First-principles data

crystal; space group; system; method; remark; result
OH/H-terminated Ge(100)-(2×1) (one of each per dimer, all OH on the same side of the dimer row); -; "band of the Hf-O stretch of OH bonded to Ge and Hf (mixed with the antisymmetric Hf-Cl stretch of Cl bonded to Hf; one mode per cell) at the reacting site after the step O-H* + HfCl4 → O-HfCl3* + HCl, 1.3 nm² cell"; rev-vdW-DF2; the product may have lower forms; ω_harm 362 1/cm
β-Si3N4(0001) with surface densities of 6.0 nm⁻² for NH2 and 6.0 nm⁻² for NH; -; "band of the twist of NH2 bonded to Hf and Si (mixed with the rock of NH2 bonded to Hf and Si; the 3rd highest in wavenumber of 3 such; one mode per cell) at the reacting site after the step N-H* + HfBr4 → N-HfBr3* + HBr, 1.5 nm² cell"; DFT (PBEsol); "such values missed their lab check in r2SCAN+rVV10; the product may have lower forms; less sure, as it couples to atoms that were held"; ω_harm 669 1/cm
zinc-blende InP; F-43m; Se on P's site next to interstitial H, charge 0, C3v symmetry, further mode above the host's phonon bands: the highest of 3, largest on a P with 4 In and 1 H as neighbours; DFT (r2SCAN); -; harmonic vibrational wavenumber 354 1/cm
OH-terminated amorphous InGaZnO4 (6.9 OH nm⁻²); -; band of the Ga-O stretch of OH bonded to Ga and Mo (one mode per cell) at the reacting site after the step O-H* + MoO2Cl2 → O-MoO2Cl* + HCl, 1.2 nm² cell; rev-vdW-DF2; "such values missed their lab check in r2SCAN+rVV10; one small patch, and a learned potential made the glass; the product may have lower forms"; ω_harm 558 1/cm
OH-terminated amorphous HfO2 (6.7 OH nm⁻²); -; "band of the antisymmetric Hf-O stretch of O bonded to three Hf (mixed with the skeletal bend at Hf bonded to two Cl and four O; Hf-O stretch of O bonded to two Hf; one mode per cell) at the reacting site after the step O-H* + O-HfCl3* → (O)2HfCl2* + HCl (earlier: HfCl4 binds at O-H and loses Cl as HCl), 1.2 nm² cell"; r2SCAN+rVV10; "such values missed their lab check in r2SCAN+rVV10; one small patch, and a learned potential made the glass; the product may have lower forms"; "ω_harm 742 1/cm; harmonic freq. (deuterated, H → D) 743 1/cm"
bare Mo(110); -; band of the torsion of CH3 bonded to three Mo (one mode per cell) at the reacting site after the step OMe* → O* + CH3* (earlier: OMe is adsorbed alone), 1.1 nm² cell; r2SCAN+rVV10; "such values missed their lab check in r2SCAN+rVV10; the product may have lower forms"; "ω_harm 430 1/cm; harmonic freq. (deuterated, H → D) 305 1/cm"
(001) face of silicon (2×1 structure, rest of the surface covered with Cl); -; "band of the symmetric Si-Cl stretch of Cl bonded to Si (mixed with the Si-Si stretch of SiH bonded to two Cl and Si; one mode per cell) at the reacting site after the step SiHCl3(g) → SiHCl2* + Cl* (at the two atoms of one dimer (bare Si and bare Si)), 2.4 nm² cell"; r2SCAN+rVV10; the product may have lower forms; "ω_harm 549 1/cm; harmonic freq. (deuterated, H → D) 527 1/cm"
(101)-oriented alpha-cristobalite SiO2 with 4.9 Q3 Si-OH surface sites per nm²; -; "band of the Hf-O stretch of O bonded to C and Hf (mixed with the skeletal bend at O bonded to C and Hf; rock of CH3 bonded to C; the higher in wavenumber of 2 such; one mode per cell) at the reacting site after the step O-H* + Hf(OEt)4 → O-Hf(OEt)3* + EtOH, 1.6 nm² cell"; DFT (PBEsol); "such values missed their lab check in r2SCAN+rVV10; the product may have lower forms"; ω_harm 530 1/cm
Ru(0001) (clean); -; "band of the skeletal bend at Si bonded to three F and two Ru (mixed with the Ru-F stretch of F bonded to Ru and Si; the lower in wavenumber of 2 such; one mode per cell) at the reacting site before the step F* + SiF3* → SiF4 (earlier: SiF4 dissociates at its bond to F), 1.0 nm² cell"; rev-vdW-DF2; such values missed their lab check in r2SCAN+rVV10; ω_harm 291 1/cm
α-Al2O3; R-3c; C on O's site next to Y on Al's site, charge +3, C1 symmetry, local vibrational mode: the 2nd highest of 2, mainly a stretch of O-C; DFT (r2SCAN); its lab check passed, but had no case like this; "harmonic vibrational wavenumber 943 1/cm; harmonic frequency with ¹³C substituted for ¹²C at the defect C atom 924 1/cm; harmonic vibrational frequency with ¹⁸O substituted for ¹⁶O at an O site 1.44 Å from the defect C atom 932 1/cm"
4H-carborundum; -; As_Si–N_i center, 4H polytype, charge 0, C1 symmetry, local vibrational mode: the 2nd highest of 2; DFT (r2SCAN); may lie within the host's longitudinal optical band; "harmonic vibrational wavenumber 980 1/cm; ν̃_harm (¹⁴N → ¹⁵N at the defect's N) 972 1/cm"
wurtzite gallium mononitride; -; P_N–F_i center, charge +1, Cs symmetry, local vibrational mode: the 4th highest of 4, shared by the defect's F and P, in a phonon gap; DFT (r2SCAN); its lab check passed, but had no case like this; harmonic vibrational wavenumber 406 1/cm